Computed values

[DFT (PBEsol)] pyrite-type MgO2 (remark: doubtful): hole conductivity effective mass (directional harmonic mean) = 3.711 mₑ
[mTASK] NaLiZnTe2 (No. 156), ε_biax = +3% in the (0001) plane: hole conductivity effective mass (directional harmonic mean) = 0.584 mₑ
[TASK] NaBaZnBi (No. 216): hole conductivity effective mass (directional harmonic mean) = 0.401 mₑ
[DFT (PBEsol)] CuCNS (No. 186), under uniaxial strain of -4.5% in the [11-20] direction: hole conductivity effective mass (directional harmonic mean) = 0.787 mₑ, strain energy per atom = 4.238 meV/atom, uniaxial stress σ (positive in tension) = -1.740 GPa
[r2SCAN+rVV10] C10H14O4Pt (P-1), -1.6% biaxial strain in the (001) plane (remark: doubtful): hole conductivity effective mass (directional harmonic mean) = 1.876 mₑ
[DFT (r2SCAN)] Ba2Al3FeO8 (No. 143) (remark: doubtful): hole conductivity effective mass (directional harmonic mean) = 2.383 mₑ
[rVV10] C5H4Br2OS2 (No. 15), pressurized to 2 GPa: hole conductivity effective mass (directional harmonic mean) = 0.805 mₑ
[MS1] C4H6I2N2Zn (No. 63), pressurized to 8 GPa (remark: doubtful): hole conductivity effective mass (directional harmonic mean) = 0.582 mₑ
[rVV10] CH3Cl3Sn (No. 62) (remark: doubtful): hole conductivity effective mass (directional harmonic mean) = 1.350 mₑ
[BLYP] PbTl2MoWO8 (No. 160): hole conductivity effective mass (directional harmonic mean) = 1.404 mₑ
[MS2] cubic BaZrO3 (Pm-3m) (remark: doubtful): hole conductivity effective mass (directional harmonic mean) = 1.241 mₑ
[AM05+U] Ca2ZrTiO6 (No. 123) (remark: doubtful): hole conductivity effective mass (directional harmonic mean) = 1.459 mₑ
[rev-vdW-DF2] AsCl3 (P21/c), at 8 GPa (remark: doubtful): hole conductivity effective mass (directional harmonic mean) = 2.601 mₑ
[r2SCAN+D3(BJ)] HfZrSeO5 (No. 6) (remark: doubtful): hole conductivity effective mass (directional harmonic mean) = 0.663 mₑ
[r2SCAN+rVV10] Ti2HgBr4 (No. 12) (remark: doubtful: the gap is so narrow that the bands may be inverted): hole conductivity effective mass (directional harmonic mean) = 1.310 mₑ
[BEEF-vdW] YSc3InN5 (No. 44): hole conductivity effective mass (directional harmonic mean) = 0.459 mₑ
[DFT (PBEsol)] Pb3CdS2Se2 (No. 160), ε_biax = -1.5% in the (11-20) plane: hole conductivity effective mass (directional harmonic mean) = 0.242 mₑ, strain energy per atom = 3.398 meV/atom, mean biaxial stress (tension positive) = -1.404 GPa
[r2SCAN+D3(BJ)] C4H3RuO4P (No. 9) (remark: doubtful): hole conductivity effective mass (directional harmonic mean) = 6.803 mₑ
[optPBE-vdW] BiAs7O12 (No. 1) (remark: doubtful): hole conductivity effective mass (directional harmonic mean) = 2.396 mₑ
[DFT (PBEsol)] Ba2SrCaP2O (No. 63): hole conductivity effective mass (directional harmonic mean) = 0.248 mₑ, relative energy vs. Immm ordering = -8.145 meV/atom
[r2SCAN+D3(BJ)] C3H9BrSn (P21/m) (remark: doubtful): hole conductivity effective mass (directional harmonic mean) = 2.800 mₑ
[rVV10] C12H12F12 (P-1) (remark: doubtful): hole conductivity effective mass (directional harmonic mean) = 6.131 mₑ
[GLLB-SC] CBr3F (Pnma), at 3 GPa: hole conductivity effective mass (directional harmonic mean) = 2.262 mₑ
[DFT (r2SCAN)] TlPbBr3 (No. 221): hole conductivity effective mass (directional harmonic mean) = 0.161 mₑ, energy per atom referenced to the Pnma structure = 117.4 meV/atom
[DFT (PBEsol)] Cd3HfSe2Br6 (No. 14) (remark: doubtful): hole conductivity effective mass (directional harmonic mean) = 1.404 mₑ
[MGGAC] C54H58Sn2 (No. 2): hole conductivity effective mass (directional harmonic mean) = 1.825 mₑ
[DFT (r2SCAN)] Cd3Zn3S2Se4 (No. 156): hole conductivity effective mass (directional harmonic mean) = 0.369 mₑ
[DFT (LDA)] RbKCdO2 (I4mm), -3% biaxial strain in the (001) plane: hole conductivity effective mass (directional harmonic mean) = 1.958 mₑ
[MS-PBEl] MgCdZn4Se6 (P3m1), -2.25% uniaxial strain along [1-100], other dimensions held: hole conductivity effective mass (directional harmonic mean) = 0.428 mₑ
[DFT (LDA)] BaIn2SnO6 (R-3) (remark: doubtful): hole conductivity effective mass (directional harmonic mean) = 2.442 mₑ
[DFT (PBEsol)] InGaMgO4 (No. 160), ε_biax = +1.6% in the (0001) plane (remark: doubtful): hole conductivity effective mass (directional harmonic mean) = 2.351 mₑ
[DFT (PBEsol)] B6As5Sb (No. 8): hole conductivity effective mass (directional harmonic mean) = 0.238 mₑ